Calculations on the P-O pair (P_Si–O_i) in 4H-carborundum (polytype: 4H, defect charge: 0, total spin: 1/2, Si site: hexagonal, approx. defect point group: Cs) with PBEsol on HSE06 geometries (remark: this charge is never the stable one) yield a net spin on all the C atoms of 0.35 electrons, a net spin on all the O atoms of 0.02 electrons, a net spin on all the P atoms of 0.26 electrons and a net spin on all the Si atoms of 0.38 electrons.
Calculations on a Ga atom (bonded to 4 O; 3.52 Å from the defect) at an O vacancy (charge 0; the missing O was bonded to 2 In, 1 Ga and 1 Zn; nearest metals Ga at 1.8 Å, In at 2.1 Å, In at 2.1 Å, Zn at 2.5 Å and Ga at 3.5 Å) in amorphous In-Ga-Zn-O (In:Ga:Zn = 5:1:3) with LAK on r2SCAN geometries (remark: such values missed their lab check; a learned potential made the glass) yield a quadrupole coupling C_Q of ⁷¹Ga of 8.0 MHz.
Calculations on Ta(CH3)3Cl2 adsorbed on Al-terminated Al3Ta(110) with rev-vdW-DF2 (remark: an adsorbed state has a lower form, perhaps behind a barrier) yield a zero-point energy change on adsorption of -0.01 eV, a net Bader charge on the adsorbate of -0.25 e, a work function change on adsorption (one adsorbate per 1.4 nm²) of -0.14 eV and a highest harmonic wavenumber of the adsorbate of 3021 cm-1.
Calculations on an In atom (bonded to 6 O; 2.73 Å from the defect) at interstitial H (charge +1; as a hydroxyl; nearest metals Ga at 2.4 Å, Zn at 2.6 Å, Ga at 2.6 Å, In at 2.7 Å and In at 2.7 Å) in amorphous InGaZnO4 cooled from the melt at 270 K/ps with DFT (r2SCAN) (remark: such values missed their lab check, which had only other elements; a learned potential made the glass; the sign means little, as η is near 1) yield a quadrupole coupling C_Q of ¹¹⁵In of -216 MHz and a field-gradient asymmetry η of 1.
Calculations on an Er dopant on a Ge site in ordered Ge0.25Si0.75 [P-4m2, No. 115] (alloy with an ordered atomic arrangement) with r2SCAN with HSE06 band edges (remark: such peaks were too low in GaN; this method missed its lab check on levels) yield an emission peak if radiative (electron capture at charge 0) of 0.62 eV.
Calculations on gaseous Ni(NH2)2 (name: diamidonickel) with r2SCAN-D4//ωB97X-D3(BJ) (remark: not checked against measurements) yield a vertical ionization energy of 8.05 eV and a vertical electron affinity of 1.06 eV.
Calculations on the reaction AlH* → Al* + H* on Ir(111) with rev-vdW-DF2 (remark: this method missed its lab check; an earlier saddle may be higher) yield an activation barrier from the adsorbed reactant of 0.14 eV.
With PBE0-D3(BJ), we obtain for the gas-phase reaction Hacac → CH3CCC(CH3)O + H2O (Hacac: acetylacetone (enol)) a magnitude of the transition state's imaginary frequency of 1316 cm-1, a C-H distance in the transition state (breaking bond) of 1.574 Å, a C-O distance in the transition state (breaking bond) of 1.603 Å and a O-H distance in the transition state (forming bond) of 1.125 Å.
With harmonic transition-state theory on optB88-vdW//rev-vdW-DF2, we obtain for acac* + O* → CH3C(O)CHC(CH2)O* + OH* on the Ni(111) surface (acac: acetylacetonate) (remark: the same calculation in rev-vdW-DF2 missed its lab check on barriers; no saddle was found on the path) a log10 of the forward rate constant in s⁻¹ (200 °C, per site at unit coverages) of 3.8, a log10 of the forward rate constant in s⁻¹ (300 °C, per site at unit coverages) of 5.5, a log10 of the forward rate constant in s⁻¹ (400 °C, per site at unit coverages) of 6.7 and a log10 of the backward rate constant in s⁻¹ (300 °C, per site at unit coverages) of 6.5.
With HSE06-D3(BJ)//r2SCAN+rVV10, we obtain for the reaction O-H* + SiH(NMe2)3 → O-SiH(NMe2)2* + HNMe2 (first ligand exchange) on hydroxylated monoclinic ZrO2(-111) with 4.5 bridging OH/nm² (1.33 nm² simulation cell) (remark: r2SCAN+rVV10 missed its lab check on barriers) a transition-state energy (relative to the separated reactants) of -0.78 eV, a reverse barrier (from the adsorbed products) of 0.73 eV and an overall barrier (largest rise from any state to a later one, desorption included) of 0.61 eV.
Calculations on interstitial Ti in HfZrO4 [Cmmm] with r2SCAN with HSE06 band edges (remark: a lower state may be missing; the carriers may be the host's own; a charge may not be stable) yield a lowest stable charge of -2 e.
With one-shot HSE06 on r2SCAN+rVV10 orbitals and geometries, we obtain for a free-standing HfO2 slab (parent phase: monoclinic P21/c, orientation: (110), cation layers: 8) (with 3 adsorbed HF per face in a 38 Å² surface unit cell) (remark: not checked against measurements; sensitive to the arrangement of H) a change in ionisation energy from the bare film (from the bulk band edge, mean of both faces) of 1.83 eV.